How well do first-principles methods describe Bi2Sb (R-3m)?

### Density
| source | value | notes |
|---|---|---|
| rev-vdW-DF2 | 8.38 g/cm³ | calculated |
| r2SCAN+rVV10 | 8.57 g/cm³ | calculated |
| experiment | 8.886 g/cm³ | 287.15 K, specific gravity of Bi-Sb alloy |